DFT results

## Pd on Ni's site in amorphous Ni55W45, mean over sites
RPBE on r2SCAN geometries results
remark: not checked against measurements; a learned potential made the glass; some hops end in hardly any well; only 2 sites gave a value; sites were chosen for an easy hop of the host's atom
ΔE‡ for the hop into a neighboring Ni vacancy: 0.89 eV